We ran r2SCAN + spin-orbit coupling on intermetallic Pd2MnAl (P4/mmm) and found that its magnetic anisotropy constant is -0.88 MJ/m³ and its magnetic anisotropy energy is -0.32 meV per magnetic atom.

We ran DFT-r2SCAN on rutile IrO2 and found that its calculated band gap with spin-orbit coupling is 0.00 eV. Measurements on it find a band gap of 0 eV (rutile, metallic, no gap).

We ran DFT-r2SCAN on actinium plutonium nitride (AcPuN3) (C2/m) and found that its distance to the next valence band of its spin is 0.06 eV.

When SrLaAgSe3 (Cmcm) is calculated with r2SCAN+rVV10 (remark: elastically unstable), the elastic constant (C11) is 100 GPa, the elastic constant (C12) is 33.8 GPa, the elastic constant (C13) is 24.6 GPa, the elastic constant (C22) is 68.3 GPa, the elastic constant (C23) is 29.7 GPa and the elastic constant (C33) is 78.2 GPa.

We ran r2SCAN + spin-orbit coupling on Rb3BS3 (P21/c) and found that its r2SCAN gap with the coupling is 3.01 eV.

We ran DFT-r2SCAN on Ca4OCl6 (P63mc) and found that its hydrostatic bulk modulus is 44.7 GPa.

When francium cobalt oxide (Fr3CoO3) (P21/m) is calculated with r2SCAN+U+rVV10, the volume is 26.2 Å³/atom.

When CoNiAs2S2 (P21) is calculated with DFT-r2SCAN, the field gradient Vzz (Ni) is -2.05 ×10²¹ V/m², the field gradient's asymmetry (Ni) is 0.19, the quadrupole coupling size (Ni) is 8.05 MHz, the highest NQR line (Ni) is 4.05 MHz, the field gradient Vzz (Co) is -2.19 ×10²¹ V/m² and the field gradient's asymmetry (Co) is 0.15.

When barium nickel arsenide (BaNi5As2) (Immm) is calculated with DFT-r2SCAN, the states at the Fermi level is 0.72 per eV per atom.

When barium copper vanadium fluoride (Ba2Cu2VF12) (P-1) is calculated with r2SCAN+U shifted to the HSE06 gap, the onset of direct absorption at 1 per μm is 3.24 eV, the calculated onset above band gap is 0.00 eV, the onset of direct absorption at 10 per μm is 3.27 eV, the direct absorption at 589 nm is 0.00 per μm and the efficiency of an ideal solar cell 0.5 μm thick by direct absorption is 1.4 %.

When strontium silver germanide (Sr2AgGe2) (C2/m) is calculated with DFT-r2SCAN, the states at the Fermi level per eV per atom of its element (Sr 4d) is 0.35, the states at the Fermi level per eV per atom of its element (Ag 4d) is 0.065, the states at the Fermi level per eV per atom of its element (Ge 4s) is 0.009 and the states at the Fermi level per eV per atom of its element (Ge 4p) is 0.55.

We ran r2SCAN+rVV10 on silver palladium chloride (Ag3PdCl8) (R-3m) and found that its calculated band gap is 0.00 eV.